Compound; Symmetry; Theory; Result
SnTiCrO6; P4_2nm; r2SCAN+U; "electron density-of-states effective mass 5.2 m_0; effective conduction band density of states (300 K) 3e+20 cm⁻³; energy difference from the first conduction band to the next with the same spin 0.00 eV; absolute energy difference between the majority- and minority-spin conduction band edges 1.69 eV; hole effective mass 2.8 m_0; effective hole mass for density of states calculations 2.4 m_0"
Cs2H2F3Cl; Fmm2; r2SCAN shifted to the HSE06 gap; "refractive index for 589 nm light polarised parallel to the a-axis 1.50; nb(589 nm) 1.51; refractive index along the c axis at 589 nm 1.52"
SnIn4Mg7; P-3m1; r2SCAN meta-GGA; "Sn-site Vzz -20.0 ×10²¹ V/m²; (Vxx − Vyy)/Vzz at the Sn site 0.00"
Al3AuSc3Si2; P-62m; r2SCAN meta-GGA; "Si 3p orbital occupancy per atom 3.2; band center ε_3p − EF of occupied Si states -3.60 eV"
MgPd3Au; C2/c; r2SCAN meta-GGA; "imaginary part of the dielectric constant due to interband transitions at 0.5 eV 53; imaginary part of the dielectric constant due to interband transitions at 0.75 eV 36; imaginary part of the dielectric constant due to interband transitions at 1 eV 33; imaginary part of the dielectric constant due to interband transitions at 1.25 eV 28; imaginary part of the dielectric constant due to interband transitions at 1.5 eV 24; imaginary part of the dielectric constant due to interband transitions at 2 eV 18"
CoMnCrO4; Imma; r2SCAN+U; "C11 291 GPa; C12 119 GPa; C13 157 GPa; C22 288 GPa; C23 165 GPa; C33 254 GPa"
PuRbTe4; P4/nbm; r2SCAN+rVV10; magnitude of the Pu spin magnetic moment with spin-orbit coupling 4.81 Bohr magnetons
InK2RbCl6; R3; r2SCAN meta-GGA; r2SCAN band gap without spin-orbit coupling 4.52 eV
SnCoMg14; P-6m2; r2SCAN meta-GGA; "Co-site Vzz -3.07 ×10²¹ V/m²; (Vxx − Vyy)/Vzz at the Co site 0.07; size of the Co NMR quadrupolar coupling CQ 31.1 MHz; highest-frequency Co NQR line 6.67 MHz; Sn-site Vzz 2.41 ×10²¹ V/m²; (Vxx − Vyy)/Vzz at the Sn site 0.01"
Fr2Pb3O6; C2/m; r2SCAN meta-GGA; "energy above the hull (EAH) 79 meV per atom; mass per unit volume 8.40 g/cm3; spin-orbit-corrected formation energy per atom -1.066 eV per atom"
Sr2BiOsO6; C2/m; r2SCAN meta-GGA; magnetic moment per atom 0.0 μB per atom
C14H11CsO4; C2/c; r2SCAN+rVV10 shifted to the HSE06 gap; "nb(589 nm) 1.67; refractive index at 589 nm approximately along c* 1.71; n (λ = 589 nm, E at 10° to a) 1.91"
PuBiSr2O6; C2/m; r2SCAN+U; mean atomic volume 16 A^3/atom
ScPoBr; Pmmn; r2SCAN+rVV10; "mh* along a 0.15 m_0; hole effective mass along [010] 0.37 m_0; mh* along c 11 m_0"
UTl2Te3O12; R-3m; r2SCAN meta-GGA; "partial DOS of Tl 6s states at EF per eV and Tl atom 0.005; partial DOS of Tl 6p states at EF per eV and Tl atom 0.013; partial DOS of U 6d states at EF per eV and U atom 0.045; partial DOS of U 5f states at EF per eV and U atom 0.33; partial DOS of Te 5s states at EF per eV and Te atom 0.16; partial DOS of Te 5p states at EF per eV and Te atom 0.016"
AlZn2CaSi; Imm2; r2SCAN meta-GGA; "mean Bader basin volume V_Bader of Ca 13.9 Å3; mean Bader basin volume V_Bader of Zn 19.4 Å3; mean Bader basin volume V_Bader of Al 11.3 Å3; mean Bader basin volume V_Bader of Si 27.1 Å3"